First-principles data

At the r2SCAN level, VFe14Al in Cmmm shows a shear modulus of 78 GPa and a Young's modulus of 202 GPa.

At the r2SCAN level, B1 yttrium bismuthide shows a volume per atom of 31.6 Å³/atom.

According to r2SCAN+rVV10, the (201) surface of SbAs3Te6 in Cm has a surface formation energy of 0.22 J/m2.

At the r2SCAN level, PuPdSi3 in I4mm, no. 107 shows a theoretical density of 8.30 g/cm3, an E_hull (compound itself excluded from the hull) of 52 meV per atom, an atomization energy per atom of 4.86 eV per atom and a Fermi-level density of states of 0.83 per eV per atom.

At the r2SCAN level, HfTi2Ge in Cmcm shows an α²F-weighted log-average phonon energy from r2SCAN of 14.8 meV, a clean-limit London penetration depth (r2SCAN) of 72 nm, a coherence length ξ of the defect-free superconductor of 1228 nm and a λ⟨ω²⟩ (r2SCAN) of 146 meV².

According to r2SCAN+rVV10, the (10-10) surface of InGaS3 in P61 has a surface formation energy of 0.60 J/m2.

According to r2SCAN, Reuss's bound at 300 K, Zr6FeGa2 in P-62m has a Reuss bulk modulus K_R at room temperature (r2SCAN) of 100.4 GPa.

At the r2SCAN level, LaMnN3 in C2/m, no. 12 shows a maximum on-site magnetic moment of 2.65 μB, a magnetic polarization J of 0.00 T and an energetic preference for ferromagnetism over the lowest-lying alternative ordering of -348 meV per magnetic atom.